Formula & Method & E_vac − E_F [eV] \\
\hline
Ni2In-type MnPtGa(10-13) slab & r2SCAN & 4.31 \\